Q: What does DFT (PBEsol) give for Cd2ZnO3 (P-3m1)?
A: The lattice constant a is 3.210 Å, the c-axis length is 7.969 Å, the mass per unit volume is 7.896 g/cm³, the ⟨d$_{NN}$⟩ is 2.252 Å and the avg. distance from Cd to its 6 NNs is 2.336 Å.

Task: estimate the PBE+D3(BJ) result for ordered SnS$_{1.5}$Se$_{0.5}$ (Pm, monoclinic).
Answer: lattice constant a 5.868 Å, length of lattice vector b 3.712 Å, c-axis length 6.421 Å, mass per unit volume 4.898 g/cm³, ⟨d$_{NN}$⟩ 2.607 Å and ∠(a, c) of the conventional cell 90.03 deg

Task: estimate the PBE+D3(BJ) result for a substitutional silicon impurity at the aluminum site (site 4 of 4) in Al$_{4}$TeSe$_{2}$S (P3m1, trigonal) (+0.75% biaxial strain in the (0001) plane (indexed on the ordered cell), 1 in 16).
Answer: lattice constant a 3.799 Å, c-axis length 16.13 Å, average bond length at the dopant site (4 nearest neighbors) 2.433 Å and atomic volume change ΔΩ/Ω$_{0}$ -0.616 %

Task: estimate the DFT (r2SCAN) result for N substituting for P in Ga2Al2PAs3 (P-4m2) (1 in 4).
Answer: lattice constant a 3.936 Å, c-axis length 11.00 Å, average bond length at the dopant site (4 nearest neighbors) 2.017 Å and atomic volume change ΔΩ/Ω$_{0}$ -4.054 %

Q: What does DFT (PBEsol) give for LiNa$_{2}$CuSe$_{2}$ (P$\bar{6}$m2, hexagonal)?
A: The lattice constant a is 4.148 Å and the c-axis length is 7.906 Å.

Q: What does DFT (PBEsol) give for Te substituting for Cl in Na4BrCl3 (Pm-3m) (1 in 12)?
A: The lattice constant a is 5.747 Å, the average bond length at the dopant site (6 nearest neighbors) is 3.053 Å and the atomic volume change ΔΩ/Ω$_{0}$ is 3.404 %.

Task: estimate the DFT (PBEsol) result for a substitutional selenium impurity at the arsenic site (next to 1 Al, 1 Ga and 2 In) in InGa$_{2}$AlAs$_{4}$ (Pm, monoclinic) (25% Se doping).
Answer: lattice constant a 7.096 Å, length of lattice vector b 4.060 Å, c-axis length 7.213 Å, average bond length at the dopant site (4 nearest neighbors) 2.624 Å and atomic volume change ΔΩ/Ω$_{0}$ 2.794 %

Task: estimate the PBE+D3(BJ) result for WMoS4 (R3m).
Answer: lattice constant a 3.155 Å and c-axis length 36.06 Å

Task: estimate the DFT (PBE) result for Ta2NbCN2 (P1).
Answer: lattice constant a 2.936 Å, length of lattice vector b 5.221 Å and c-axis length 5.298 Å

Task: estimate the DFT (PBEsol) result for a substitutional fluorine impurity at the sulfur site in ordered CdS$_{0.5}$Se$_{0.5}$ (R3m, rhombohedral) (1/7 substitution).
Answer: lattice constant a 4.221 Å, c-axis length 20.51 Å, average bond length at the dopant site (4 nearest neighbors) 2.671 Å and atomic volume change ΔΩ/Ω$_{0}$ 0.693 %

Task: estimate the DFT (PBE) result for Na2TaNbO6 (P4/m).
Answer: lattice constant a 5.544 Å, c-axis length 3.986 Å, mass per unit volume 5.638 g/cm³, ⟨d$_{NN}$⟩ 2.104 Å and avg. distance from Na to its 12 NNs 2.796 Å

Task: estimate the DFT (PBE) result for t-Se.
Answer: lattice constant a 4.506 Å, c-axis length 5.050 Å, mass per unit volume 4.430 g/cm³, ⟨d$_{NN}$⟩ 2.404 Å and avg. distance from Se to its 2 NNs 2.404 Å
As measured, Se (P3121) has a = 4.36, c = 4.95 Å (298 K, crystalline) and a density of 4.79 g/cm³ (α, blue, hexagonal, 293 K).

Task: estimate the PBE+D3(BJ) result for NbSeSBr2 (P-1, no. 2).
Answer: lattice constant a 6.566 Å, length of lattice vector b 6.606 Å, c-axis length 7.336 Å, mass per unit volume 4.892 g/cm³, ⟨d$_{NN}$⟩ 2.457 Å and mean interlayer distance 6.554 Å

Q: What does DFT (PBEsol) give for BaSnO$_{2}$ (P2$_{1}$/c, monoclinic)?
A: The lattice constant a is 5.217 Å, the length of lattice vector b is 10.93 Å, the c-axis length is 5.457 Å, the mass per unit volume is 6.158 g/cm³, the ⟨d$_{NN}$⟩ is 2.234 Å and the ∠(a, c) of the conventional cell is 92.65 deg.

Task: estimate the DFT (PBEsol) result for Cu substituting for Pt (next to 4 Ge, 4 Pt and 2 Si) in Pt2GeSi (Pmc21) (1 in 16).
Answer: lattice constant a 3.660 Å, length of lattice vector b 6.007 Å, c-axis length 5.625 Å, average bond length at the dopant site (10 nearest neighbors) 2.665 Å and atomic volume change ΔΩ/Ω$_{0}$ -0.639 %

Q: What does DFT (LDA) give for B3 AlSb?
A: The lattice constant a is 6.106 Å, the mass per unit volume is 4.340 g/cm³, the ⟨d$_{NN}$⟩ is 2.644 Å and the closest atom–atom distance is 2.644 Å.
Experiment gives it a = 6.136 Å (zincblende, 298 K) and a density of 4.26 g/cm³ (cubic, 298 K).